formula, symmetry, functional, result, expt.
AuBiS2, R-3m, r2SCAN and r2SCAN+rVV10, ε_∞ 8.83; phonon contribution to the static permittivity 19.4; refractive index n 2.97; optical anisotropy Δn 0.160; sub-bandgap reflectance 0.246; optical polarizability 19.3 Å³ per formula unit, -
ZrSnS4, C2/m, HSE06, ε_∞ 7.23; refractive index n 2.69; optical anisotropy Δn 0.746; sub-bandgap reflectance 0.210; optical polarizability 22.4 Å³ per formula unit, -
Ta2SrBaO7, Immm, r²SCAN, ε_∞ 4.28; phonon contribution to the static permittivity 43.4; refractive index n 2.07; optical anisotropy Δn 0.073; sub-bandgap reflectance 0.121; optical polarizability 19.8 Å³ per formula unit, -
Al2Mg2BaN4, Cm, r²SCAN, ε_∞ 5.18; phonon contribution to the static permittivity 9.40; refractive index n 2.28; optical anisotropy Δn 0.068; sub-bandgap reflectance 0.152; optical polarizability 16.0 Å³ per formula unit, -
HfCa6O8, Fm-3m, r²SCAN, ε_∞ 3.39; phonon contribution to the static permittivity 9.04; refractive index n 1.84; optical anisotropy Δn 0.000; sub-bandgap reflectance 0.088; optical polarizability 22.9 Å³ per formula unit, -
Mg4Nb2O9, P-3c1, r²SCAN, ε_∞ 3.80; phonon contribution to the static permittivity 9.39; refractive index n 1.95; optical anisotropy Δn 0.019; sub-bandgap reflectance 0.104; optical polarizability 18.6 Å³ per formula unit, -
ZrHf3O8, P-1, r²SCAN, ε_∞ 4.62; phonon contribution to the static permittivity 13.6; refractive index n 2.15; optical anisotropy Δn 0.086; sub-bandgap reflectance 0.133; optical polarizability 18.2 Å³ per formula unit, -
HfTiO4, P-1, r²SCAN, ε_∞ 5.32; phonon contribution to the static permittivity 19.0; refractive index n 2.31; optical anisotropy Δn 0.136; sub-bandgap reflectance 0.156; optical polarizability 9.17 Å³ per formula unit, "HfTiO4 (orthorhombic, Pbcn): refractive index 2.08 (film, at 550 nm, as deposited, XPS Hf:Ti 0.48:0.52)"
Cs4Zn3F10, Cmce, r²SCAN, ε_∞ 2.34; phonon contribution to the static permittivity 5.95; refractive index n 1.53; optical anisotropy Δn 0.003; sub-bandgap reflectance 0.044; optical polarizability 22.8 Å³ per formula unit, -
Ag2BaS2, I41/amd, HSE06, ε_∞ 5.17; refractive index n 2.27; optical anisotropy Δn 0.033; sub-bandgap reflectance 0.151; optical polarizability 18.1 Å³ per formula unit, -
TaYLa2O7, Cmcm, HSE06, ε_∞ 4.12; refractive index n 2.03; optical anisotropy Δn 0.028; sub-bandgap reflectance 0.115; optical polarizability 19.6 Å³ per formula unit, -
MnSr2Si2O7 melilite, -, r2SCAN+U and HSE06, ε_∞ 2.75; phonon contribution to the static permittivity 6.06; refractive index n 1.66; optical anisotropy Δn 0.019; sub-bandgap reflectance 0.061; optical polarizability 15.0 Å³ per formula unit, -
SnGe2F6, C2/c, HSE06, ε_∞ 2.99; refractive index n 1.73; optical anisotropy Δn 0.031; sub-bandgap reflectance 0.072; optical polarizability 13.7 Å³ per formula unit, -
TiZnF6, R-3, r²SCAN, ε_∞ 2.54; phonon contribution to the static permittivity 6.06; refractive index n 1.59; optical anisotropy Δn 0.015; sub-bandgap reflectance 0.052; optical polarizability 8.38 Å³ per formula unit, -
GaInMnF6, P312, r2SCAN+U and HSE06, ε_∞ 2.43; phonon contribution to the static permittivity 9.70; refractive index n 1.56; optical anisotropy Δn 0.001; sub-bandgap reflectance 0.048; optical polarizability 11.5 Å³ per formula unit, -
SrCuTaS4, P21/m, HSE06, ε_∞ 4.93; refractive index n 2.22; optical anisotropy Δn 0.334; sub-bandgap reflectance 0.144; optical polarizability 23.1 Å³ per formula unit, -